Calculated properties

According to PET-OMat-S (machine-learned potential), K2CdGeSe3S [Cmc2_1] has an enthalpy of formation of -0.8 eV per atom. According to r2SCAN, CoAgCu2Al6 [P3m1] has an enthalpy of formation of -0.2 eV per atom. At the r2SCAN level, Na2Ge4O9 [Pca2_1] shows an enthalpy of formation of -1.8 eV per atom. At the PET-MAD-S 1.6 (machine-learned potential) level, BaCdBiF [P4/nmm] shows an enthalpy of formation of -2.0 eV per atom. At the PET-OMAD-S (machine-learned potential) level, Pb2SSe [P4/mmm] shows an enthalpy of formation of -0.5 eV per atom. At the PET-OMat-S (machine-learned potential) level, Hg2Mg2SeTe3 [P3m1] shows an enthalpy of formation of -0.5 eV per atom. According to HSE06, Ba4SbBr5 [C2/m] has an enthalpy of formation of -2.2 eV per atom. At the MACE-MPA-0 (machine-learned potential) level, PbZn4S3Se2 [R3m] shows an enthalpy of formation of -0.7 eV per atom.